1. PbHgTh2N2 (P4mm): DFT (r2SCAN) average surface energy of the equilibrium crystal shape 0.82 J m-2, flatness of the equilibrium crystal habit 1.13, particle elongation (Gibbs–Wulff construction) 1, formation energy of a 5 nm nanoparticle -1.169 eV atom⁻¹